Relaxed structures from a DFT study of interstitial Na at the C core of the Frank partial of vacancy type in SiC (P63mc)

They can include metastable forms and reference structures, such as a clean host or a free molecule. Learned potentials proposed many of the starting structures, and made any amorphous part.

The defect in the dipole's cell (C360NaSi360, net moment 1 μB), relaxed in r2SCAN:
721
Lattice="15.9459 -19.0004 0.0069 16.0182 19.0004 0.1043 0 0 12.3107" pbc="T T T"
C 17.713 -11.617 0.033
Si 15.996 -5.931 0.041
Si 12.583 -3.356 0.038
C 3.549 2.281 0.017
C 5.344 4.955 0.047
Si 21.258 -10.855 0.052
C 21.257 -8.974 0.051
C 19.491 -6.535 0.054
Si 21.245 -5.857 0.061
C 16.052 -4.062 0.061
C 21.264 -3.993 0.074
Si 17.812 -3.437 0.076
C 17.894 -1.565 0.107
C 12.756 -1.531 0.079
Si 11.063 -0.884 0.072
Si 16.156 -0.939 0.097
Si 21.368 -0.913 0.124
C 11.142 0.913 0.09
C 16.133 0.926 0.121
Si 9.359 1.092 0.063
Si 14.397 1.543 0.105
C 8.982 2.896 0.068
Si 5.343 3.019 0.051
C 14.289 3.404 0.092
C 19.487 3.418 0.119
Si 10.737 3.756 0.078
Si 21.244 3.984 0.123
Si 16.029 4.053 0.1
C 10.686 5.609 0.072
Si 7.098 5.778 0.057
C 21.27 5.842 0.092
C 16.006 5.927 0.088
Si 12.456 6.376 0.078
Si 17.767 6.568 0.09
C 7.122 7.678 0.054
C 12.469 8.253 0.071
Si 10.661 8.684 0.063
Si 19.541 1.549 0.177
C 21.276 0.914 0.269
C 7.45 -0.485 0.874
C 25.259 0.459 1.346
C 8.058 -3.434 1.406
C 16.757 -16.74 1.53
C 13.226 -14.041 1.52
Si 15.022 -13.484 1.541
C 9.73 -11.117 1.517
Si 13.286 -10.831 1.539
C 13.276 -8.942 1.545
C 7.952 -8.419 1.496
Si 11.526 -8.171 1.527
C 11.544 -6.292 1.528
C 6.166 -5.729 1.466
Si 8.008 -5.329 1.453
Si 9.863 -3.067 1.529
C 2.641 -2.887 1.494
Si 4.481 -2.274 1.494
Si 24.236 -1.105 1.529
C 4.412 -0.304 1.549
C 8.847 -0.044 1.468
Si 0.751 0.333 1.503
Si 27.181 0.527 1.494
Si 2.63 2.909 1.55
C 18.598 -14.168 1.567
Si 20.377 -13.455 1.587
C 15.041 -11.568 1.554
C 20.39 -11.542 1.59
Si 18.599 -10.971 1.576
C 18.6 -9.078 1.579
C 23.929 -8.737 1.595
Si 16.834 -8.45 1.569
Si 22.124 -8.291 1.592
C 16.857 -6.564 1.58
C 22.127 -6.426 1.598
Si 18.621 -5.93 1.594
Si 13.359 -5.848 1.558
Si 23.875 -5.705 1.592
C 18.662 -4.06 1.611
C 13.426 -3.999 1.58
C 23.853 -3.886 1.587
Si 15.206 -3.425 1.601
Si 20.41 -3.401 1.619
Si 25.506 -2.975 1.587
C 29.113 -2.935 1.577
C 15.307 -1.56 1.633
C 10.026 -1.208 1.591
Si 13.584 -0.928 1.626
C 30.87 -0.304 1.583
Si 11.847 1.498 1.647
C 6.271 2.446 1.59
C 27.357 2.515 1.578
Si 29.177 3.024 1.604
Si 8.009 3.34 1.601
C 11.672 3.314 1.627
C 16.891 3.435 1.643
Si 23.871 3.792 1.57
Si 13.407 3.986 1.63
C 8.014 5.241 1.599
C 23.928 5.635 1.585
C 13.367 5.837 1.62
C 18.635 5.927 1.633
Si 25.749 5.989 1.605
Si 9.768 6.104 1.608
Si 15.123 6.534 1.625
Si 20.411 6.5 1.628
C 9.796 7.986 1.603
Si 7.981 8.388 1.594
C 15.124 8.421 1.615
C 20.415 8.38 1.613
Si 23.993 8.698 1.604
Si 13.331 8.941 1.609
Si 18.656 9.071 1.612
C 13.324 10.84 1.598
C 18.645 10.969 1.6
Si 11.516 11.299 1.592
Si 22.204 11.376 1.597
Si 16.864 11.635 1.601
C 11.503 13.214 1.584
C 16.85 13.559 1.591
Si 13.224 14.087 1.582
Si 18.65 14.182 1.595
Si 14.972 16.756 1.581
C 20.504 -1.542 1.655
Si 18.747 -0.937 1.651
C 13.584 0.917 1.652
C 18.7 0.926 1.703
Si 16.963 1.559 1.666
C 22.086 3.355 1.667
Si 18.637 4.052 1.653
Si 6.153 0.488 1.814
Si 22.167 1.511 1.849
Si 24.476 1.27 2.829
C 14.027 -16.691 3.04
Si 8.865 -7.909 3.041
C 8.868 -6.033 3.026
Si 5.297 -5.062 3.035
Si 7.111 -3.489 2.986
C 5.314 -3.042 3.031
Na 7.943 -1.323 3.006
C 1.664 -0.314 3.047
Si 15.855 -16.089 3.067
C 15.902 -14.164 3.081
Si 17.697 -13.535 3.103
Si 12.376 -13.307 3.059
C 17.713 -11.619 3.111
C 12.385 -11.397 3.074
Si 15.939 -10.964 3.097
Si 21.259 -10.858 3.131
Si 10.64 -10.594 3.059
C 15.942 -9.071 3.103
C 21.257 -8.976 3.129
C 10.616 -8.713 3.062
Si 14.187 -8.375 3.089
Si 19.477 -8.42 3.122
Si 24.804 -8.034 3.134
C 14.215 -6.499 3.098
C 19.491 -6.536 3.132
C 24.808 -6.165 3.13
Si 15.996 -5.932 3.118
Si 21.246 -5.857 3.139
Si 10.686 -5.618 3.065
Si 26.53 -5.267 3.129
C 16.052 -4.063 3.138
C 10.747 -3.749 3.08
Si 12.58 -3.36 3.117
Si 23.001 -3.313 3.124
C 26.5 -3.339 3.125
Si 28.162 -2.335 3.11
C 23.165 -1.418 3.098
C 28.053 -0.274 3.06
Si 3.474 0.328 3.075
Si 29.946 0.355 3.113
Si 9.186 1.024 3.139
C 3.548 2.276 3.093
C 8.956 2.869 3.144
Si 5.343 3.031 3.124
C 24.69 3.087 3.091
Si 26.537 3.316 3.122
C 5.346 4.953 3.126
C 26.596 5.236 3.144
C 10.678 5.602 3.15
Si 7.103 5.772 3.138
Si 23.07 6.314 3.134
C 7.123 7.673 3.134
C 23.074 8.184 3.143
C 12.468 8.25 3.148
Si 10.66 8.683 3.142
C 10.668 10.564 3.132
C 21.304 10.822 3.146
C 15.98 10.981 3.142
Si 14.18 11.552 3.136
Si 19.53 11.561 3.146
C 14.154 13.493 3.125
C 19.508 13.473 3.139
Si 15.936 14.189 3.13
C 15.903 16.118 3.124
Si 17.727 16.756 3.135
C 21.265 -3.993 3.152
Si 17.812 -3.437 3.153
C 17.893 -1.565 3.184
C 12.72 -1.529 3.157
Si 11.014 -0.899 3.153
Si 16.155 -0.939 3.174
Si 21.368 -0.913 3.202
C 11.006 0.893 3.174
C 16.134 0.927 3.2
Si 14.399 1.544 3.186
C 14.289 3.404 3.171
C 19.487 3.418 3.197
Si 10.721 3.745 3.157
Si 21.244 3.984 3.201
Si 16.029 4.054 3.179
C 21.27 5.842 3.17
C 16.006 5.927 3.167
Si 12.452 6.372 3.156
Si 17.767 6.568 3.169
C 17.769 8.46 3.157
Si 21.319 8.936 3.152
Si 15.993 9.077 3.153
C 21.276 0.915 3.347
Si 19.541 1.549 3.255
Si 6.152 0.406 4.395
C 25.26 0.459 4.423
C 16.761 -16.741 4.609
C 18.599 -14.173 4.645
C 13.226 -14.042 4.598
Si 15.022 -13.485 4.618
C 15.041 -11.569 4.631
C 9.731 -11.119 4.596
Si 13.287 -10.833 4.617
C 13.277 -8.944 4.623
Si 16.834 -8.451 4.647
C 7.951 -8.428 4.583
Si 11.528 -8.176 4.606
C 11.548 -6.298 4.608
Si 13.361 -5.85 4.636
C 6.167 -5.741 4.599
Si 8.012 -5.374 4.586
C 8.07 -3.506 4.569
Si 9.873 -3.104 4.633
C 2.632 -2.897 4.569
Si 4.464 -2.295 4.576
Si 24.236 -1.105 4.607
C 4.4 -0.331 4.604
Si 0.76 0.332 4.588
Si 27.181 0.527 4.572
Si 2.635 2.905 4.63
Si 23.871 3.792 4.648
Si 20.381 -13.465 4.671
C 20.391 -11.549 4.669
Si 18.6 -10.973 4.654
C 18.601 -9.079 4.657
C 23.93 -8.738 4.672
Si 22.125 -8.291 4.67
C 16.857 -6.564 4.657
C 22.128 -6.427 4.676
Si 18.621 -5.931 4.671
Si 23.875 -5.705 4.669
C 18.662 -4.06 4.689
C 13.429 -4.001 4.655
C 23.853 -3.886 4.665
Si 15.207 -3.426 4.676
Si 20.41 -3.401 4.697
Si 25.506 -2.976 4.664
C 29.113 -2.935 4.655
C 15.302 -1.56 4.704
C 20.504 -1.542 4.733
C 10.008 -1.25 4.709
Si 13.576 -0.93 4.697
Si 18.746 -0.937 4.728
C 30.875 -0.304 4.663
C 13.559 0.915 4.712
Si 11.812 1.489 4.711
Si 16.964 1.56 4.742
C 6.283 2.393 4.659
C 27.357 2.515 4.656
Si 29.177 3.024 4.682
Si 8.008 3.313 4.686
C 11.663 3.307 4.697
C 16.892 3.435 4.72
C 22.086 3.355 4.745
Si 13.401 3.982 4.705
Si 18.637 4.052 4.731
C 8.017 5.224 4.68
C 23.927 5.635 4.664
C 13.363 5.834 4.697
C 18.635 5.927 4.712
Si 25.749 5.988 4.684
Si 9.767 6.098 4.688
Si 15.121 6.532 4.702
Si 20.411 6.499 4.708
C 9.795 7.982 4.681
Si 7.982 8.385 4.673
C 15.123 8.419 4.693
C 20.416 8.378 4.696
Si 23.992 8.692 4.687
Si 13.33 8.939 4.687
Si 18.655 9.069 4.698
C 13.324 10.839 4.676
C 18.643 10.966 4.692
Si 11.516 11.299 4.67
Si 22.2 11.366 4.695
Si 16.862 11.632 4.682
C 11.503 13.213 4.662
C 16.846 13.555 4.674
Si 13.224 14.087 4.661
Si 18.644 14.174 4.68
Si 14.972 16.756 4.661
C 18.7 0.926 4.781
C 8.783 -0.194 4.851
Si 22.168 1.511 4.926
C 7.42 -0.728 5.185
Si 24.476 1.27 5.906
Si 7.227 -2.502 5.952
C 14.027 -16.691 6.117
Si 15.855 -16.089 6.143
Si 12.376 -13.306 6.137
Si 10.641 -10.594 6.139
C 10.618 -8.713 6.143
Si 8.867 -7.914 6.129
C 8.879 -6.045 6.12
Si 5.336 -4.95 6.117
C 5.378 -2.98 6.096
C 1.696 -0.311 6.129
C 28.052 -0.273 6.137
C 15.901 -14.164 6.158
Si 17.696 -13.536 6.179
C 17.712 -11.619 6.188
C 12.385 -11.397 6.153
Si 15.939 -10.964 6.174
Si 21.26 -10.858 6.207
C 15.942 -9.071 6.181
C 21.258 -8.976 6.206
Si 14.187 -8.375 6.168
Si 19.478 -8.42 6.2
Si 24.805 -8.034 6.211
C 14.215 -6.499 6.177
C 19.491 -6.536 6.209
C 24.808 -6.165 6.208
Si 15.997 -5.932 6.196
Si 21.246 -5.857 6.216
Si 10.695 -5.626 6.15
Si 26.53 -5.267 6.207
C 16.052 -4.062 6.215
C 21.264 -3.994 6.229
C 10.761 -3.765 6.166
Si 12.589 -3.367 6.196
Si 17.812 -3.437 6.23
Si 23.001 -3.313 6.202
C 26.5 -3.339 6.202
Si 28.162 -2.335 6.188
C 12.741 -1.538 6.235
C 23.165 -1.418 6.175
Si 11.041 -0.91 6.235
Si 16.152 -0.939 6.249
Si 3.538 0.332 6.159
Si 29.945 0.355 6.19
C 3.56 2.268 6.171
C 8.96 2.845 6.234
Si 5.363 2.971 6.201
C 24.69 3.087 6.169
Si 26.537 3.317 6.2
C 14.286 3.402 6.245
Si 10.72 3.736 6.236
C 5.355 4.923 6.201
C 26.596 5.236 6.223
C 10.678 5.596 6.228
Si 7.103 5.763 6.215
C 21.27 5.842 6.249
C 16.004 5.925 6.244
Si 23.07 6.315 6.215
Si 12.451 6.37 6.234
Si 17.766 6.567 6.248
C 7.123 7.668 6.21
C 12.467 8.249 6.226
C 23.074 8.184 6.226
C 17.767 8.459 6.238
Si 10.66 8.682 6.219
Si 21.319 8.936 6.237
Si 15.992 9.077 6.232
C 10.668 10.563 6.209
C 21.304 10.82 6.235
C 15.979 10.981 6.222
Si 14.18 11.552 6.214
Si 19.547 11.584 6.226
C 14.154 13.493 6.204
C 19.544 13.511 6.218
Si 15.936 14.191 6.21
C 15.906 16.12 6.203
Si 17.732 16.76 6.214
C 17.891 -1.564 6.259
Si 21.369 -0.913 6.279
C 11.053 0.887 6.258
C 16.126 0.926 6.271
Si 9.245 1 6.317
Si 14.386 1.541 6.254
Si 19.543 1.549 6.331
C 19.488 3.418 6.275
Si 21.244 3.984 6.279
Si 16.027 4.052 6.254
C 21.278 0.915 6.424
C 8.063 -3.41 7.53
C 25.259 0.46 7.501
Si 8.01 -5.281 7.617
C 2.645 -2.884 7.646
Si 4.483 -2.272 7.647
Si 27.181 0.527 7.649
C 16.761 -16.74 7.683
C 18.599 -14.172 7.719
C 13.226 -14.041 7.676
Si 15.022 -13.485 7.696
Si 20.38 -13.463 7.735
C 15.041 -11.568 7.709
C 20.391 -11.548 7.74
C 9.729 -11.116 7.675
Si 18.6 -10.973 7.729
Si 13.286 -10.831 7.695
C 18.601 -9.079 7.734
C 13.277 -8.943 7.702
C 23.93 -8.738 7.749
Si 16.834 -8.45 7.724
C 7.949 -8.419 7.665
Si 22.124 -8.291 7.747
Si 11.528 -8.172 7.687
C 16.857 -6.564 7.735
C 11.549 -6.295 7.693
Si 18.621 -5.931 7.748
Si 13.362 -5.849 7.717
C 6.188 -5.685 7.652
Si 23.875 -5.705 7.747
C 13.431 -4.001 7.738
C 23.853 -3.886 7.742
Si 9.871 -3.073 7.693
Si 25.506 -2.975 7.742
C 29.113 -2.934 7.733
Si 24.236 -1.104 7.684
C 4.433 -0.315 7.718
C 30.874 -0.303 7.737
Si 0.759 0.333 7.656
C 27.357 2.515 7.733
Si 2.636 2.906 7.703
Si 23.872 3.792 7.727
C 23.928 5.635 7.743
Si 7.982 8.386 7.748
Si 11.516 11.299 7.748
C 11.503 13.214 7.74
Si 13.224 14.088 7.739
Si 14.973 16.757 7.738
C 22.127 -6.426 7.753
C 18.662 -4.06 7.766
Si 15.209 -3.426 7.756
Si 20.41 -3.401 7.774
C 15.308 -1.561 7.784
C 20.504 -1.542 7.809
C 10.058 -1.235 7.785
Si 13.584 -0.93 7.779
Si 18.747 -0.937 7.804
C 8.851 -0.192 7.838
C 13.575 0.915 7.795
Si 11.832 1.489 7.796
Si 16.965 1.559 7.814
C 6.294 2.403 7.758
Si 29.177 3.025 7.759
Si 8.016 3.32 7.771
C 11.668 3.306 7.775
C 16.892 3.435 7.796
C 22.086 3.354 7.823
Si 13.403 3.982 7.781
Si 18.638 4.052 7.808
C 8.018 5.226 7.758
C 13.365 5.834 7.775
C 18.636 5.927 7.79
Si 25.749 5.99 7.763
Si 9.768 6.098 7.765
Si 15.121 6.533 7.78
Si 20.411 6.5 7.787
C 9.796 7.981 7.758
C 15.122 8.42 7.771
C 20.414 8.38 7.777
Si 23.991 8.7 7.768
Si 13.329 8.939 7.764
Si 18.657 9.077 7.774
C 13.323 10.839 7.754
C 18.648 10.979 7.766
Si 22.21 11.401 7.765
Si 16.866 11.637 7.759
C 16.854 13.561 7.75
Si 18.655 14.187 7.755
C 18.701 0.926 7.854
C 7.511 -0.727 8.043
Si 22.167 1.511 8.005
Si 6.124 0.484 8.181
Si 7.261 -2.548 8.989
Si 24.476 1.27 8.985
C 14.027 -16.691 9.194
Si 15.856 -16.089 9.22
C 15.902 -14.164 9.236
Si 12.376 -13.304 9.214
C 12.383 -11.393 9.23
Si 10.637 -10.585 9.216
C 10.61 -8.699 9.22
Si 14.188 -8.374 9.246
Si 8.858 -7.873 9.2
C 8.858 -5.98 9.181
Si 10.686 -5.599 9.226
Si 5.346 -4.928 9.188
C 10.752 -3.738 9.243
C 5.394 -2.957 9.168
C 1.665 -0.31 9.204
C 28.053 -0.273 9.214
Si 3.476 0.332 9.243
C 3.55 2.279 9.249
C 24.691 3.087 9.247
Si 17.697 -13.535 9.256
C 17.713 -11.618 9.265
Si 15.94 -10.964 9.252
Si 21.258 -10.857 9.282
C 15.943 -9.071 9.258
C 21.257 -8.975 9.283
Si 19.477 -8.419 9.277
Si 24.804 -8.034 9.288
C 14.217 -6.499 9.255
C 19.491 -6.535 9.287
C 24.808 -6.165 9.285
Si 15.998 -5.931 9.274
Si 21.245 -5.857 9.293
Si 26.529 -5.267 9.285
C 16.054 -4.063 9.293
C 21.264 -3.993 9.307
Si 12.584 -3.358 9.275
Si 17.814 -3.437 9.308
Si 23.001 -3.313 9.279
C 26.5 -3.339 9.28
Si 28.162 -2.334 9.265
C 17.896 -1.565 9.337
C 12.748 -1.531 9.318
C 23.164 -1.418 9.253
Si 11.049 -0.898 9.323
Si 16.16 -0.939 9.326
Si 29.946 0.356 9.267
C 11.051 0.898 9.338
C 16.141 0.926 9.347
Si 14.408 1.544 9.328
C 8.961 2.842 9.31
Si 5.345 3.039 9.285
Si 26.537 3.317 9.278
C 14.292 3.404 9.321
Si 10.723 3.734 9.313
Si 16.03 4.054 9.331
C 5.345 4.958 9.274
C 26.596 5.237 9.3
C 10.678 5.596 9.305
Si 7.102 5.777 9.289
C 21.27 5.841 9.326
C 16.007 5.927 9.321
Si 23.069 6.316 9.292
Si 12.452 6.37 9.311
Si 17.768 6.57 9.325
C 7.122 7.676 9.286
C 12.467 8.249 9.304
C 23.072 8.186 9.302
C 17.768 8.463 9.313
Si 10.66 8.683 9.296
Si 21.322 8.95 9.31
Si 15.993 9.079 9.308
C 10.667 10.564 9.287
C 21.311 10.842 9.306
C 15.98 10.983 9.298
Si 14.18 11.553 9.291
Si 19.551 11.596 9.302
C 14.155 13.494 9.28
C 19.553 13.524 9.294
Si 15.939 14.192 9.286
C 15.908 16.121 9.28
Si 17.733 16.762 9.291
Si 21.367 -0.913 9.356
Si 9.228 0.982 9.395
Si 19.54 1.548 9.409
C 19.487 3.417 9.352
Si 21.244 3.983 9.357
C 21.275 0.914 9.502
Si 6.129 0.506 10.6
C 25.259 0.459 10.579
C 7.948 -8.411 10.732
C 6.19 -5.666 10.727
Si 8 -5.217 10.701
C 8.037 -3.305 10.659
C 2.649 -2.88 10.722
Si 4.49 -2.257 10.733
Si 0.754 0.334 10.742
Si 27.181 0.527 10.727
C 16.758 -16.739 10.763
C 18.598 -14.168 10.798
C 13.226 -14.04 10.753
Si 15.022 -13.484 10.773
Si 20.377 -13.455 10.821
C 15.041 -11.567 10.786
C 20.39 -11.542 10.82
C 9.729 -11.114 10.751
Si 18.599 -10.971 10.808
Si 13.286 -10.83 10.772
C 18.601 -9.077 10.812
C 13.276 -8.941 10.779
C 23.929 -8.736 10.827
Si 16.834 -8.449 10.802
Si 22.124 -8.291 10.825
Si 11.527 -8.167 10.761
C 16.857 -6.563 10.813
C 22.127 -6.426 10.831
C 11.547 -6.29 10.764
Si 18.621 -5.93 10.827
Si 13.361 -5.847 10.792
Si 23.875 -5.705 10.824
C 18.662 -4.06 10.844
C 13.43 -3.999 10.813
C 23.853 -3.886 10.82
Si 15.209 -3.425 10.833
Si 9.853 -3.029 10.772
Si 25.506 -2.975 10.82
C 29.113 -2.934 10.81
Si 24.235 -1.104 10.762
C 4.389 -0.306 10.787
C 30.872 -0.303 10.817
C 6.271 2.462 10.837
C 27.358 2.516 10.811
Si 2.632 2.91 10.785
Si 29.177 3.025 10.836
Si 8.011 3.34 10.84
Si 23.872 3.792 10.804
C 8.015 5.241 10.831
C 23.928 5.635 10.819
Si 25.749 5.992 10.839
Si 9.769 6.103 10.841
C 9.796 7.985 10.835
Si 7.981 8.389 10.826
C 15.123 8.421 10.848
C 20.414 8.381 10.847
Si 23.991 8.705 10.84
Si 13.33 8.941 10.841
Si 18.657 9.079 10.849
C 13.323 10.84 10.83
C 18.65 10.982 10.84
Si 11.516 11.3 10.825
Si 22.214 11.415 10.841
Si 16.867 11.639 10.835
C 11.503 13.214 10.817
C 16.856 13.563 10.826
Si 13.224 14.088 10.816
Si 18.658 14.192 10.831
Si 14.973 16.757 10.815
Si 20.41 -3.401 10.852
C 15.317 -1.562 10.861
C 20.504 -1.542 10.888
C 10.042 -1.193 10.868
Si 13.597 -0.928 10.854
Si 18.747 -0.937 10.884
C 13.603 0.917 10.861
C 18.7 0.926 10.935
Si 11.872 1.501 10.855
Si 16.963 1.559 10.896
C 11.678 3.315 10.85
C 16.891 3.435 10.875
C 22.086 3.354 10.901
Si 13.41 3.987 10.858
Si 18.637 4.052 10.886
C 13.369 5.838 10.852
C 18.636 5.927 10.866
Si 15.123 6.535 10.857
Si 20.41 6.501 10.861
C 8.845 -0.073 10.959
Si 22.166 1.511 11.082
C 7.448 -0.5 11.51
Si 24.476 1.27 12.062
C 8.868 -6.002 12.236
Si 7.222 -2.348 12.212
C 14.026 -16.691 12.272
Si 15.854 -16.088 12.299
C 15.901 -14.163 12.314
Si 17.696 -13.533 12.335
Si 12.376 -13.305 12.292
C 12.384 -11.394 12.307
Si 15.939 -10.963 12.329
Si 10.638 -10.588 12.292
C 15.942 -9.07 12.336
C 10.613 -8.703 12.294
Si 14.187 -8.373 12.322
Si 8.862 -7.886 12.264
C 14.214 -6.498 12.332
Si 10.688 -5.602 12.294
Si 5.346 -4.919 12.26
C 10.747 -3.738 12.31
C 5.387 -2.944 12.266
Si 28.161 -2.335 12.343
C 23.165 -1.418 12.331
C 1.679 -0.307 12.285
C 28.051 -0.273 12.292
Si 3.51 0.341 12.32
Si 29.943 0.356 12.345
C 24.691 3.086 12.324
Si 19.477 -8.419 12.355
Si 24.804 -8.034 12.366
C 24.808 -6.165 12.363
Si 26.529 -5.267 12.362
Si 23.001 -3.313 12.357
C 26.499 -3.339 12.357
Si 26.537 3.317 12.355
C 26.596 5.237 12.377
Si 23.069 6.316 12.367
C 23.073 8.186 12.375
C 17.767 8.46 12.387
Si 21.32 8.942 12.38
Si 15.993 9.079 12.385
C 10.667 10.565 12.365
C 21.306 10.828 12.371
C 15.979 10.983 12.374
Si 14.18 11.553 12.368
Si 19.552 11.594 12.377
C 14.155 13.494 12.357
C 19.552 13.525 12.37
Si 15.938 14.192 12.362
C 15.908 16.122 12.357
Si 17.735 16.764 12.369
